Calculated properties

Crystal  Space group  System  Functional  a-axis lattice constant [Å]  Density ρ [g/cm³]  ⟨dNN⟩ [Å]  Average distance from the Ti site to its 4 nearest neighbors [Å]
titanium orthosilicate (TiSiO4)  F-43m, no. 216  under 1.5 GPa pressure  DFT-PBEsol  7.875  1.903  1.649  1.790